Simulation summary

compound & symmetry & method & bulk modulus B [GPa] \\
\hline
Ti2Ta4VCr11 & P3m1 & r2SCAN & 240 \\